Task: estimate the optB88-vdW//rev-vdW-DF2 result for the surface reaction MoCl$_{4}$(ads) + H(ads) → MoCl$_{3}$(ads) + HCl(ads) on Mo/N-terminated β-Mo$_{2}$N(001) (remark: the same calculation in rev-vdW-DF2 missed its lab check; only an estimate, as no saddle converged).
Answer: activation barrier from the separately adsorbed reactants 2.75 eV

Q: What does rev-vdW-DF2 give for the surface reaction WBr5* + SiI3* ⟶ WBr4* + SiBrI3* on the Si-terminated tetragonal WSi2(112) slab (remark: this method missed its lab check; only an estimate, as no saddle converged)?
A: The activation barrier from the separately adsorbed reactants is 0.84 eV.